DFT results

Task: estimate the PBE+D3(BJ) result for WMoS3Se in P3m1.
Answer: formation energy per atom -0.88 eV/atom